Crystal & Space group & System & Method & Remark & Threshold energy hν for an absorption coefficient of 1 per micron [eV] \\
\hline
Pb2O(CO3) & P212121 & gap: HSE06, wavelength: 589, thickness: 500 & r2SCAN+rVV10 with independent particles and HSE06's gap, where absorption reaches 1 per μm & by direct transitions alone, 0.13 eV above the indirect gap & 4.60 \\
LuTeCl & Pmmn & - & an independent-particle absorption spectrum (r2SCAN+D4, shifted to HSE06's gap) & by direct transitions alone, 1.04 eV above the indirect gap & 2.88 \\